According to GGA-PBE, a (11$\bar{2}$0)-oriented ordered Hf$_{0.5}$Zr$_{0.5}$N surface (space group No. 187) (film thickness 4.7 Å) (remark: doubtful: it includes the strain energy of another functional's geometry) has a γ$_{surf}$ of 2.6 J/m^2.
When bulk Si (Fd-3m) is measured, the smallest direct gap is 3.4 eV (298 K, at Γ). At the GGA-PBE level, a (001)-oriented Si surface (space group No. 12) (H-passivated thin film, t = 17.4 Å) shows a theoretical lowest direct bandgap of 1.042 eV.
According to GGA-PBEsol, the (10-10) surface of CrFe2 (space group P-3m1) (3.4 Å film) (remark: doubtful) has a vacuum work function of 4.7 eV.
According to HSE06@PBE, a (11$\bar{2}$0)-oriented ordered AlP$_{0.5}$As$_{0.5}$ surface (space group No. 160) (film thickness 4.0 Å) has a theoretical energy band gap of 2.9 eV.